| Compound | Method | log₁₀(k_1/s⁻¹), forward step, per site with θ = 1 for each adsorbed reactant, T = 200 °C | log₁₀(k_1/s⁻¹), forward step, per site with θ = 1 for each adsorbed reactant, T = 300 °C | log₁₀(k_1/s⁻¹), forward step, per site with θ = 1 for each adsorbed reactant, T = 400 °C | log10 of the site-normalized backward rate constant in s⁻¹ at unit coverages, 300 °C |
|---|---|---|---|---|---|
| reaction Mo(CH2CHCH2)Cp(CO)2* + O* → Mo(CH2CHCH)Cp(CO)2* + OH* on Mo(110) | harmonic transition-state theory on RPBE//rev-vdW-DF2 | -4.9 | -1.7 | 0.5 | -2.5 |
| CHCHCHCHC + O → CCHCHCHC + OH reaction with all species adsorbed on Ru(10-11) | harmonic transition-state theory on RPBE//rev-vdW-DF2 | -0.2 | 2.1 | 3.8 | 4.2 |